formula, case, functional, "closest palladium–nitrogen distance, charge state +3 [Å]", "distance of the Pd atom from the lattice site, charge +3 [Å]", "closest palladium–nitrogen distance, charge state +2 [Å]", "distance of the Pd atom from the lattice site, charge +2 [Å]", "closest palladium–nitrogen distance, charge state -2 [Å]", "distance of the Pd atom from the lattice site, charge -2 [Å]"
anosovite-type Ta3N5, "Ta-site Pd, Wyckoff position 4c, coordinated by 6 N at an average distance of 2.08 Å", DFT-HSE06, 2.02, 0.96, 2.02, 0.92, 1.98, 0.15